Calculated properties

Compound  Symmetry  Theory  Result
NiN2O6  Pa-3  LDA  maximum local spin moment 1.532 Bohr magnetons
KLaTi2O6 (potassium lanthanum titanium oxide)  #225  PBE  bulk modulus B0 176 GPa